compound & symmetry & system & method & remark & result & experiment \\
\hline
diindium trioxide (In$_2$O$_3$) & #60 & - & PBE+D3 & - & theoretical bandgap 0.93 eV & In2O3 (bixbyite, Ia-3): band gap = 2.9 eV \\
AgAlCo$_4$Ta$_2$ & #65 & - & PBEsol & - & magnetic moment 0.00 μ_B/atom & - \\
KRbH$_2$ & #166 & Na$_{\mathrm{K}}$, 1 in 7 & r²SCAN+D3(BJ) & doubtful: it includes the strain energy of another functional's geometry & ΔE$_{sub}$ 0.35 eV & - \\
(100) TiHfCSi surface & #31 & 9.1 Å film & r²SCAN & - & work function Φ 3.39 eV & - \\